W3SnSe4Te4 (Pmm2)
functional: DFT-r2SCAN
remark: doubtful: it includes the strain energy of another functional's geometry
heat of formation: -0.13 eV atom⁻¹

cubic RbNa2Bi (Fm-3m)
functional: DFT-r2SCAN
heat of formation: -0.50 eV atom⁻¹

rhombohedral PbSiCSn (R3m)
functional: DFT-r2SCAN
heat of formation: 0.64 eV atom⁻¹

Pb2In2STe4 (P-3m1)
functional: rVV10
heat of formation: -0.35 eV atom⁻¹

tetragonal SnGe7 (I-42m)
functional: DFT-PBEsol
heat of formation: 0.02 eV atom⁻¹

HfGeSe (P4/nmm)
functional: PET-OMAD-S (machine-learned potential)
heat of formation: -1.03 eV atom⁻¹

In2AlGaSe4 (P1)
functional: PET-OMat-S (machine-learned potential)
heat of formation: -0.59 eV atom⁻¹

trigonal Ga2AlBSb4 (P3m1)
functional: DFT-HSE06
heat of formation: 0.04 eV atom⁻¹